The reaction Co(CO)2* + H2 → CoH(CO)2* + H* (with that H on an atom that held the fragment) on TiN(111), with a full layer of O in the places of the next N, and H on one O in three, carrying the product of O-H* + CoCp(CO)2 → O-Co(CO)2* + CpH (0.93 nm² cell) was studied in rev-vdW-DF2//r2SCAN+rVV10 (remark: not checked against measurements; includes a rearrangement of the surface; the precursor's own reaction is doubtful), where its activation barrier from the adsorbed state equals 0.59 eV.